NaCdGaF6 (P-31c); DFT (r2SCAN); average QTAIM charge of Na: 0.90 e; average QTAIM charge of Cd: 1.56 e; average QTAIM charge of Ga: 2.20 e; average QTAIM charge of F: -0.78 e
monoclinic Ga2Pt4MnMg (C2/m, monoclinic); DFT (r2SCAN); average QTAIM charge of Mg: 1.64 e; average QTAIM charge of Mn: 1.03 e; average QTAIM charge of Pt: -1.04 e; average QTAIM charge of Ga: 0.75 e
monoclinic Fe5Si (C2/m, monoclinic); DFT (r2SCAN); average QTAIM charge of Fe: 0.05 e; average QTAIM charge of Si: -0.24 e
tetragonal In4Sc4Y5 (I4/m, tetragonal); DFT (r2SCAN); average QTAIM charge of Y: 1.30 e; average QTAIM charge of Sc: 1.07 e; average QTAIM charge of In: -2.53 e
Ca3Ag3Sn (C2/m); DFT (r2SCAN); average QTAIM charge of Ca: 1.38 e; average QTAIM charge of Ag: -1.11 e; average QTAIM charge of Sn: -0.79 e
monoclinic GaCu2Ca2 (C2/c, monoclinic); DFT (r2SCAN); average QTAIM charge of Ca: 1.32 e; average QTAIM charge of Cu: -0.86 e; average QTAIM charge of Ga: -0.92 e
cubic Cu4RhHf (F-43m, cubic); DFT (r2SCAN); average QTAIM charge of Hf: 1.73 e; average QTAIM charge of Rh: -0.78 e; average QTAIM charge of Cu: -0.24 e
monoclinic SnZnCsCl5 (C2/c, monoclinic); r2SCAN+rVV10; average QTAIM charge of Cs: 0.88 e; average QTAIM charge of Zn: 1.18 e; average QTAIM charge of Sn: 1.37 e; average QTAIM charge of Cl: -0.69 e